Computed values

DFT (r2SCAN) run on diamond cubic Si (space group Fd-3m), Cl on Si's site, charge +1 (remark: rough, as its electronic state depends on the k-points; rough, as an atom is too loosely held to be harmonic; its structure depends on the supercell's size) finished: Cl self-force constant along the softest principal axis = 1.1 eV/Å², middle eigenvalue of the on-site force-constant matrix of Cl = 1.1 eV/Å², Cl self-force constant along the stiffest principal axis = 4.0 eV/Å²